DFT results

At the DFT-PBEsol level, Ir2 Mg2 Ti1 V1 Zn2 [P-4m2] (1 + 1 superlattice) shows a formation energy from the elements of -0.3 eV/atom.

At the PET-OMat-S (machine-learned potential) level, Ga1 Pt2 V1 [P6_3/mmc] shows a formation energy from the elements of -0.4 eV/atom.